Calculated properties

Ir growth on Ir(111) by thermal ALD with (MeCp)Ir(chd)–HI–H2 cycles, doses: 10 Pa for 2 s then 100 Pa for 10 s then 100 Pa for 10 s, with 5 s purges, chd: 1,3-cyclohexadiene / a mean-field microkinetic model on RPBE//rev-vdW-DF2 (worse than guessing on published processes) (remark: this model missed its lab check; the model has no sink for the precursor's carbon, so any that stays limits growth; no growth of Ir; that may be false, as this functional puts deposition too far uphill) / net Ir atom uptake per ALD cycle at 100 °C 0.00 atoms/nm² / net Ir atom uptake per ALD cycle at 200 °C 0.00 atoms/nm² / net Ir atom uptake per ALD cycle at 300 °C 0.00 atoms/nm² / net Ir atom uptake per ALD cycle at 400 °C 0.00 atoms/nm²